Simulation summary

According to DFT (LDA), Y4InS3 (I4/mmm, tetragonal) has a density of states within about 0.4 eV of the Fermi level of 0.292 states/eV per atom.
According to LAK, the neutral O interstitial in In2GaP3 (Pmn2_1, orthorhombic) (calculated in a cell of 24 atoms) has a computed widest gap near the Fermi level of 1.694 eV and a computed gap between filled and empty levels of 1.694 eV.
At the HISS level, a substitutional Hg impurity at the Zn site in Mg5Zn (R32, rhombohedral) (1-in-8 replacement) (remark: doubtful) shows a density of states within about 0.4 eV of the Fermi level of 0.270 states/eV per atom.
At the WC level, A15 Mo3Pt (Pm-3n, cubic) shows a density of states within about 0.4 eV of the Fermi level of 0.975 states/eV per atom.